According to PBEsol on rescaled r2SCAN geometries, a free-standing 0.8 nm thick (110) film of TiSi2 (space group Cmcm) (14 atomic layers, both faces Si-terminated and cut 0.40 Å above the next Si layer, 300 K, current along [001]) (remark: not checked against measurements) has a ballistic conductance per unit width for a Fermi level shift of -0.2 eV of 5.19 G₀/nm, a ballistic conductance per unit width for a Fermi level shift of -0.1 eV of 4.77 G₀/nm, a ballistic conductance per unit width for a Fermi level shift of +0.1 eV of 3.98 G₀/nm and a ballistic conductance per unit width for a Fermi level shift of +0.2 eV of 3.42 G₀/nm.

At the RPBE on rescaled r2SCAN geometries level, a free-standing 0.41 nm thick (100) film of Ta2Si (space group I4/mcm) (4 atomic layers, both faces Si-terminated, 300 K, current along [010]) (remark: not checked against measurements) shows a ballistic conductance per unit width for a Fermi level shift of -0.2 eV of 2.82 G₀/nm, a ballistic conductance per unit width for a Fermi level shift of -0.1 eV of 2.70 G₀/nm, a ballistic conductance per unit width for a Fermi level shift of +0.1 eV of 2.50 G₀/nm and a ballistic conductance per unit width for a Fermi level shift of +0.2 eV of 2.90 G₀/nm.

At the RPBE on rescaled r2SCAN geometries level, a free-standing 2.95 nm thick (10-11) film of Re (space group P63/mmc) (28 atomic layers, both faces Re-terminated and cut 0.35 Å above the next layer, 300 K, current along [1-210]) (remark: not checked against measurements) shows a ballistic conductance per unit width for a Fermi level shift of -0.2 eV of 35.7 G₀/nm, a ballistic conductance per unit width for a Fermi level shift of -0.1 eV of 35.4 G₀/nm, a ballistic conductance per unit width for a Fermi level shift of +0.1 eV of 35.2 G₀/nm and a ballistic conductance per unit width for a Fermi level shift of +0.2 eV of 34.9 G₀/nm.

According to r2SCAN, an isolated 0.65 nm thick (0001) slab of osmium (space group P6_3/mmc, no. 194) (3 atomic layers, with 7.7 H atoms/nm² adsorbed in an ordered layer on the top face, 300 K, current along [11-20]) (remark: not checked against measurements) has a width-normalized ballistic conductance of 10.1 G₀/nm, a G_ballistic/A of 1.21 ×10¹⁵ S/m², a ballistic conductance per unit area relative to bulk of 1.03, a conductivity relative to bulk at the same constant relaxation time of 0.763 and a ballistic conductance normalised by that of the bare film for the same transport direction of 0.818.

At the RPBE on rescaled r2SCAN geometries level, an isolated 0.62 nm thick (110) slab of osmium monosilicide (space group Pm-3m, no. 221) (3 atomic layers, 300 K, current along [001]) (remark: not checked against measurements) shows a width-normalized ballistic conductance of 7.95 G₀/nm, a G_ballistic/A of 0.978 ×10¹⁵ S/m², a ballistic conductance per unit area relative to bulk of 2.15 and a conductivity relative to bulk at the same constant relaxation time of 1.00.

According to PBEsol on rescaled r2SCAN geometries, an isolated 2 nm thick (101) slab of zirconium trialuminide (space group I4/mmm, no. 139) (D023 structure, 41 atomic layers, both faces Al-terminated and cut 0.49 Å above the next Al layer, 300 K, current along [010]) (remark: not checked against measurements) has a width-normalized ballistic conductance of 9.35 G₀/nm, a G_ballistic/A of 0.364 ×10¹⁵ S/m², a ballistic conductance per unit area relative to bulk of 0.824 and a conductivity relative to bulk at the same constant relaxation time of 0.451.

At the RPBE on rescaled PBEsol geometries level, an isolated 2.38 nm thick (0001) slab of cobalt (space group P6_3/mmc, no. 194) (12 atomic layers, 300 K, current along [1-100]) (remark: not checked against measurements) shows a ballistic conductance per unit width for a Fermi level shift of -0.2 eV of 32.1 G₀/nm, a ballistic conductance per unit width for a Fermi level shift of -0.1 eV of 32.2 G₀/nm, a ballistic conductance per unit width for a Fermi level shift of +0.1 eV of 33.9 G₀/nm and a ballistic conductance per unit width for a Fermi level shift of +0.2 eV of 36.0 G₀/nm.

At the r2SCAN level, an isolated 1.09 nm thick (110) slab of tantalum nitride (space group Fm-3m, no. 225) (7 atomic layers, 300 K, current along [1-10]) (remark: not checked against measurements; magnetic here, unlike the bulk, perhaps spuriously) shows a width-normalized ballistic conductance of 8.61 G₀/nm, a G_ballistic/A of 0.613 ×10¹⁵ S/m², a ballistic conductance per unit area relative to bulk of 0.372, a conductivity relative to bulk at the same constant relaxation time of 0.181 and a percentage of ballistic conductance carried by majority-spin electrons of 50 %.

At the RPBE on rescaled r2SCAN geometries level, an isolated 1.13 nm thick (11-20) slab of molybdenum phosphide (space group P-6m2, no. 187) (7 atomic layers, with 5.6 H atoms/nm² adsorbed in an ordered layer on the top face, 300 K, current along [0001]) (remark: not checked against measurements; functionals differ widely on its moments) shows a width-normalized ballistic conductance of 6.94 G₀/nm, a G_ballistic/A of 0.472 ×10¹⁵ S/m², a ballistic conductance per unit area relative to bulk of 0.640, a conductivity relative to bulk at the same constant relaxation time of 0.273 and a percentage of ballistic conductance carried by majority-spin electrons of 58 %.

According to RPBE on rescaled r2SCAN geometries, an isolated 1.12 nm thick (111) slab of Os-Al compound OsAl (space group Pm-3m, no. 221) (13 atomic layers, both faces Al-terminated, 300 K, current along [10-1]) (remark: not checked against measurements) has a ballistic conductance per unit width for a Fermi level shift of -0.2 eV of 11.9 G₀/nm, a ballistic conductance per unit width for a Fermi level shift of -0.1 eV of 12.1 G₀/nm, a ballistic conductance per unit width for a Fermi level shift of +0.1 eV of 10.2 G₀/nm and a ballistic conductance per unit width for a Fermi level shift of +0.2 eV of 10.0 G₀/nm.

At the r2SCAN level, an isolated 1.28 nm thick (0001) slab of tungsten carbide (space group P-6m2, no. 187) (9 atomic layers, both faces W-terminated, with 6.8 Cl atoms/nm² adsorbed in an ordered layer on the top face, 300 K, current along [1-100]) (remark: not checked against measurements; the adsorbed atoms are so close that they probably repel and overlap) shows a width-normalized ballistic conductance of 5.75 G₀/nm, a G_ballistic/A of 0.348 ×10¹⁵ S/m², a ballistic conductance per unit area relative to bulk of 1.32, a conductivity relative to bulk at the same constant relaxation time of 1.06 and a ballistic conductance normalised by that of the bare film for the same transport direction of 0.885.

At the PBEsol on rescaled r2SCAN geometries level, an isolated 1.88 nm thick (110) slab of platinum dialuminide (space group Fm-3m, no. 225) (9 atomic layers, 300 K, current along [001]) (remark: not checked against measurements) shows a ballistic conductance per unit width for a Fermi level shift of -0.2 eV of 18.6 G₀/nm, a ballistic conductance per unit width for a Fermi level shift of -0.1 eV of 18.1 G₀/nm, a ballistic conductance per unit width for a Fermi level shift of +0.1 eV of 17.0 G₀/nm and a ballistic conductance per unit width for a Fermi level shift of +0.2 eV of 16.9 G₀/nm.

At the RPBE on rescaled PBEsol geometries level, an isolated 0.52 nm thick (100) slab of nickel (space group Fm-3m, no. 225) (3 atomic layers, 300 K, current along [001]) (remark: not checked against measurements) shows a ballistic conductance per unit width for a Fermi level shift of -0.2 eV of 11.3 G₀/nm, a ballistic conductance per unit width for a Fermi level shift of -0.1 eV of 10.7 G₀/nm, a ballistic conductance per unit width for a Fermi level shift of +0.1 eV of 11.1 G₀/nm and a ballistic conductance per unit width for a Fermi level shift of +0.2 eV of 9.80 G₀/nm.

According to RPBE on rescaled r2SCAN geometries, an isolated 0.66 nm thick (001) slab of Al-Hf compound Al3Hf (space group I4/mmm, no. 139) (D022 structure, 3 atomic layers, both faces Al-terminated, 300 K, current along [010]) (remark: not checked against measurements) has a width-normalized ballistic conductance of 4.67 G₀/nm, a G_ballistic/A of 0.538 ×10¹⁵ S/m², a ballistic conductance per unit area relative to bulk of 1.06 and a conductivity relative to bulk at the same constant relaxation time of 0.885.

At the RPBE on rescaled r2SCAN geometries level, a free-standing 0.57 nm thick (110) film of CuAl2 (space group I4/mcm) (5 atomic layers, both faces Al-terminated and cut 1.35 Å above the next Al layer, with 4.9 Cl atoms/nm² adsorbed in an ordered layer on the top face, 300 K, current along [1-1-1]) (remark: not checked against measurements) shows a ballistic conductance per unit width for a Fermi level shift of +0.2 eV of 4.71 G₀/nm.

At the PBEsol + non-self-consistent spin-orbit coupling on rescaled r2SCAN geometries level, a free-standing 3.99 nm thick (110) film of Nb (space group Im-3m) (17 atomic layers, 300 K, current along [1-1-1]) (remark: not checked against measurements; a lower magnetic state may have been missed) shows a width-normalized ballistic conductance of 77.4 G₀/nm, a G_ballistic/A of 1.52 ×10¹⁵ S/m², a ballistic conductance per unit area relative to bulk of 0.792 and a conductivity relative to bulk at the same constant relaxation time of 0.676.

At the PBEsol on rescaled r2SCAN geometries level, an isolated 4.94 nm thick (110) slab of tungsten (space group Im-3m, no. 229) (22 atomic layers, 300 K, current along [001]) (remark: not checked against measurements) shows a width-normalized ballistic conductance of 64.8 G₀/nm, a G_ballistic/A of 1.02 ×10¹⁵ S/m², a ballistic conductance per unit area relative to bulk of 1.03 and a conductivity relative to bulk at the same constant relaxation time of 0.948.

At the PBEsol on rescaled r2SCAN geometries level, an isolated 0.66 nm thick (101) slab of Ru-Al compound Ru2Al3 (space group I4/mmm, no. 139) (11 atomic layers, both faces Al-terminated and cut 0.58 Å above the next Al layer, 300 K, current along [1-1-1]) (remark: not checked against measurements) shows a ballistic conductance per unit width for a Fermi level shift of -0.2 eV of 3.80 G₀/nm, a ballistic conductance per unit width for a Fermi level shift of -0.1 eV of 3.58 G₀/nm, a ballistic conductance per unit width for a Fermi level shift of +0.1 eV of 3.07 G₀/nm and a ballistic conductance per unit width for a Fermi level shift of +0.2 eV of 2.78 G₀/nm.

According to r2SCAN, a free-standing 1.78 nm thick (10-11) film of Ti (space group P63/mmc) (16 atomic layers, both faces Ti-terminated and cut 0.37 Å above the next layer, 300 K, current along [11-2-3]) (remark: not checked against measurements; magnetic here, unlike the bulk, perhaps spuriously; functionals differ widely on its moments) has a width-normalized ballistic conductance of 8.07 G₀/nm, a G_ballistic/A of 0.351 ×10¹⁵ S/m², a ballistic conductance per unit area relative to bulk of 0.525, a conductivity relative to bulk at the same constant relaxation time of 0.380 and a percentage of ballistic conductance carried by majority-spin electrons of 46 %.

At the PBEsol + non-self-consistent spin-orbit coupling on rescaled r2SCAN geometries level, an isolated 1.14 nm thick (001) slab of tantalum phosphide (space group I4_1md, no. 109) (8 atomic layers, unlike faces with the top one Ta-terminated, with 9 Cl atoms/nm² adsorbed in an ordered layer on the top face, 300 K, current along the more conductive in-plane <100> axis) (remark: not checked against measurements) shows a width-normalized ballistic conductance of 6.88 G₀/nm, a G_ballistic/A of 0.471 ×10¹⁵ S/m², a ballistic conductance per unit area relative to bulk of 13.2 and a conductivity relative to bulk at the same constant relaxation time of 12.5.

At the r2SCAN level, an isolated 0.61 nm thick (112) slab of diplatinum silicide (space group I4/mmm, no. 139) (3 atomic layers, 300 K, current along [1-10]) (remark: not checked against measurements) shows a width-normalized ballistic conductance of 2.27 G₀/nm, a G_ballistic/A of 0.288 ×10¹⁵ S/m², a ballistic conductance per unit area relative to bulk of 0.533 and a conductivity relative to bulk at the same constant relaxation time of 0.289.

At the RPBE on rescaled r2SCAN geometries level, an isolated 1.09 nm thick (112) slab of niobium phosphide (space group I4_1md, no. 109) (10 atomic layers, unlike faces with the top one Nb-terminated, with 3.4 O atoms/nm² adsorbed in an ordered layer on the top face, 300 K, current along [1-10]) (remark: not checked against measurements) shows a ballistic conductance per unit width for a Fermi level shift of -0.2 eV of 1.57 G₀/nm, a ballistic conductance per unit width for a Fermi level shift of -0.1 eV of 1.68 G₀/nm, a ballistic conductance per unit width for a Fermi level shift of +0.1 eV of 2.22 G₀/nm and a ballistic conductance per unit width for a Fermi level shift of +0.2 eV of 3.12 G₀/nm.

At the RPBE on rescaled r2SCAN geometries level, an isolated 1.31 nm thick (0001) slab of tantalum disilicide (space group P6_222, no. 180) (6 atomic layers, 300 K, current along [11-20]) (remark: not checked against measurements) shows a width-normalized ballistic conductance of 9.97 G₀/nm, a G_ballistic/A of 0.583 ×10¹⁵ S/m², a ballistic conductance per unit area relative to bulk of 1.58 and a conductivity relative to bulk at the same constant relaxation time of 1.25.